Simulation summary

* monoclinic BaSrNH (Cm), +2% equibiaxial strain in (010): GGA-PBEsol energy relative to the unstrained cell 3.462 meV/atom, mean in-plane stress, positive in tension 1.431 GPa